Computed values

| formula | symmetry | case | theory | remark | result |
|---|---|---|---|---|---|
| MgBiSbF12 | P1 | -1.5% biaxial strain in the (001) plane | PET-OMat-S+D3(BJ) (machine-learned potential) | - | strain energy 1.063 meV atom⁻¹; average in-plane stress (σ_xx + σ_yy)/2 (tensile > 0) -0.815 GPa |
| rhombohedral ordered Mg0.2Zn0.8O | R-3m, rhombohedral | - | optB86b-vdW+U | doubtful | reciprocal of the direction-averaged inverse hole effective mass 1.149 m_0 |
| hexagonal Cu6AlGe | P-6m2, hexagonal | - | HSE06 | - | formation energy from the elements -0.1 eV/atom |
| tetragonal Rb2CaCl2I2 | I4/mmm, tetragonal | - | MACE-MPA-0 (machine-learned potential) | - | isotropic shear modulus μ (Hill approximation) 8.71 GPa; Young's modulus (Voigt–Reuss–Hill average) 22.01 GPa; C11 36.30 GPa; C12 7.84 GPa; C13 6.68 GPa; C33 26.44 GPa |